DFT results

revPBE+D3(BJ) gives P-site Ge in Al<sub>3</sub>PSb<sub>2</sub> (Cm) (1 out of 5) (remark: doubtful) a substitution energy E<sub>sub</sub> of 1.68 eV.
HSEsol gives zinc-blende SnC (F-43m) a calculated band gap of 1.45 eV.
GGA-PBE predicts that a lanthanum tantalate(100) slab (I-4m2) (thickness t = 4.0 Å) has an EA of 2.49 eV.
MACE-MPA-0 (machine-learned potential) predicts that Sc<sub>2</sub>BiO<sub>4</sub>Cl (P4/mmm) has a shear modulus (VRH average) of 29.05 GPa, a Hill-averaged Young's modulus of 78.28 GPa, an elastic constant C<sub>11</sub> of 153.3 GPa, an elastic constant C<sub>12</sub> of 90.15 GPa, an elastic constant C<sub>13</sub> of 42.69 GPa and an elastic constant C<sub>33</sub> of 127.4 GPa.